DFT results

rMS-RPBEl predicts that orthorhombic Ga2 Ge1 P4 Sn1 (Fmm2, #42) has a formation energy of -0.04 eV atom⁻¹.
r2SCAN predicts that orthorhombic Mg1 Pb1 Sn1 Te3 (Imm2, #44) has a cell volume per atom of 31.4 Å^3/atom.
HSE06 gives AgBGeS4 (I-4) a cell volume per atom of 20.0 Å^3/atom.
PET-OMat-S (machine-learned potential) predicts that tetragonal Co2 Hf1 Si2 (I4/mmm, #139) (uniaxial strain ∥ [110]: +1%) has a cell volume per atom of 13.4 Å^3/atom.